monoclinic AsGe₂S₂ (C2/m, No. 12)
functional: vdW-DF-cx
ΔE_f: -0.14 eV/atom